At the MEAM (force field) level, AlNi2Ti (space group Fm-3m) (-1.6% biaxial strain in the (001) plane) shows a total energy per atom referenced to zero strain of 2.719 meV atom⁻¹ and an average in-plane stress (tensile positive) of -2.800 GPa.

At the r2SCAN level, GePb8C3 (space group P3m1) shows a DOS within ~0.4 eV of E_F of 0.416 states/eV per atom.

According to PBEsol, InCs2Sb (space group P21/m) (remark: doubtful: the gap is so narrow that the bands may be inverted) has a hole conductivity effective mass (directional harmonic mean) of 0.873 m_e.

According to HSE12, AgMgP (space group P4/nmm) has a lowest zone-center optical phonon frequency (negative if imaginary) of 62.13 cm^-1.

According to HSE06, cubic perovskite barium plutonate (remark: doubtful) has a calculated electronic band gap of 2.53 eV.

According to AM05, AlAg3F8 (space group C222) (-1% uniaxial strain along [100]) has a DOS within ~0.4 eV of E_F of 0.532 states/eV per atom.

At the PBEsol level, NiFe3 (space group Pm-3n) shows a maximum site-projected spin moment of 2.549 μB.

At the PBEsol level, Zn3HgSe2Te2 (space group Amm2) shows a calculated electronic band gap of 0.33 eV.